First-principles data

Compound, Space group, System, Theory, Remark, Result
hexagonal Y2RhSi3, #194, -, PET-OMAD-S (machine-learned potential), -, ΔH_f -1.00 eV/atom
TlCO2H, Pnna, "(001) surface, 8.7 Å film", r²SCAN, -, E_vac − E_CBM 3.11 eV
perovskite YTiO3, -, "silicon dopant on an oxygen site (4-fold site), 1 in every 24 substituted", r²SCAN+D3(BJ), doubtful: it includes the strain energy of another functional's geometry, energy of substitution 9.03 eV
trigonal Ta5CdS12, #143, two widely spaced dopants, LDA, -, D(E) averaged from about 0.4 eV below to about 0.4 eV above E_F 0.374 states/eV per atom
KCuTe, P63/mmc, "(11-20) surface, 6.6 Å film", HSE06, -, theoretical band gap E_g 2.60 eV
PtTe2, P-3m1, -, r²SCAN+rVV10, -, D(E) averaged from about 0.4 eV below to about 0.4 eV above E_F 0.366 states/eV per atom
In2Ga2P3As, Cm, "(010) surface, 4.0 Å film", HSE06, -, mean nearest-neighbour distance 2.360 Å; film thickness measured between the outermost atomic centers 2.575 Å; smallest interatomic separation 2.295 Å
ordered PdTeSe0.5S0.5, -, isolated sheet, r²SCAN+D3(BJ), -, D(E) averaged from about 0.4 eV below to about 0.4 eV above E_F 0.408 states/eV per atom
tetragonal YSc4Pd5, #123, "(101) slab, 13.0 Å thick layer", HSE06, -, theoretical band gap E_g 0.00 eV
FePtPdCu, I-4m2, "Ag substituting for Pd, 1 in 8", r²SCAN, -, a 3.949 Å; c-axis length 7.002 Å; average nearest-neighbor distance at the 12-coordinate dopant site 2.711 Å; volume change per atom 0.477 %
orthorhombic Pb2GeSe4, #40, -, PBEsol, -, ΔH_f -0.40 eV/atom
LaNiO3, R-3c, "Rh substituting for Ni, 12.5% Rh", r²SCAN, -, a 5.500 Å; c-axis length 13.12 Å; average nearest-neighbor distance at the 6-coordinate dopant site 1.996 Å; volume change per atom 3.072 %